First-principles data

4H-SiC in P6_3mc, O_{C}–V_{Si} center, polytype 4H, defect charge 0, total spin 1, occupying hexagonal carbon and quasicubic silicon lattice sites, point group close to Cs; HSE06; spin population summed over all C atoms: 1.88 electrons; spin population summed over all O atoms: 0.00 electrons; spin population summed over all Si atoms: 0.11 electrons